Computed values

[r²SCAN+U] Mn7O18Ti4 [No. 143]: calculated Eg (direct) = 1.14 eV
[DFT (r2SCAN)] YZnGaO4 [P2/m]: calculated Eg (direct) = 3.02 eV
[r²SCAN+U] La4W3MoO14 [C2/m]: calculated Eg (direct) = 1.29 eV
[r²SCAN+rVV10] FFrMoO3 [No. 35]: calculated Eg (direct) = 2.08 eV
[hybrid DFT (HSE06)] Ba3F4P2 [No. 123]: calculated Eg (direct) = 0.55 eV, calculated E_gap with SO coupling = 0.53 eV
[DFT (r2SCAN)] Au2MoO6Pt [No. 15], no spin: calculated Eg (direct) = 1.43 eV
[hybrid DFT (HSE06)] K2Sn2Se3 [P213]: calculated Eg (direct) = 2.36 eV, calculated E_gap with SO coupling = 2.23 eV
[r²SCAN+U] Ba2MnF7 [C2/c]: calculated Eg (direct) = 2.70 eV
[r²SCAN+rVV10] CrGe2P6 [No. 2], no spin: calculated Eg (direct) = 0.61 eV
[hybrid DFT (HSE06)] BiO4Os [No. 2]: calculated Eg (direct) = 1.99 eV, volumetric mass density = 8.63 g/cc, signed distance to the hull of all other phases (positive above) = 114 meV per atom
[r²SCAN+rVV10] FNbO4Se [No. 1]: calculated Eg (direct) = 3.55 eV
[hybrid DFT (HSE06)] I6Na2Te [No. 163]: calculated Eg (direct) = 2.69 eV, calculated E_gap with SO coupling = 2.15 eV